Formula & Space group & Method & Mean plasma frequency [eV] \\
\hline
NbS2 & R-3m & r2SCAN, from the Fermi surface & 4.42 \\
MnFe2B4 & #71 & r2SCAN, from the Fermi surface & 2.67 \\